Computed values

[r²SCAN+U] Li1 Np1 O8 Sb2 (Cmmm, no. 65): average volume per atom = 12.6 A^3/atom
[r²SCAN] Ag4In2Al (Cm): imaginary part of the interband dielectric function at 3 eV = 6.5, imaginary part of the interband dielectric function at 5 eV = 2.6
[r²SCAN+rVV10 shifted to the HSE06 gap] Br1 C1 Cl1 Dy2 (P3m1, no. 156) (remark: 4f levels left out): calculated absorption onset relative to the band gap = 0.06 eV, direct absorption onset at α = 10 μm⁻¹ = 1.59 eV, coefficient of direct absorption for 589 nm light = 19 per μm, limiting efficiency of a 0.5-micrometre-thick solar cell based on the direct absorption spectrum = 30.1 %
[r²SCAN] N4 Na2 Ti1 U1 (P2/m, no. 10): energy separation between the two highest valence bands = 0.63 eV
[r²SCAN] Ag1 Ba2 Sr1 (Cmcm, no. 63): magnetic polarization J = 0.026 T, spin polarization at the Fermi level = 25 %
[r²SCAN] Hf3Ti2Bi4 (C2/m): bismuth 6p occupation number per atom = 3.6, DOS-weighted average of E − EF over occupied Bi 6p states = -3.37 eV
[r²SCAN+rVV10] PtTe2I (C2/m): imaginary part of the interband dielectric function at 3 eV = 11, imaginary part of the interband dielectric function at 5 eV = 4.8
[r²SCAN] Gd4VO4Se4 (C2/m): TCW = -18 K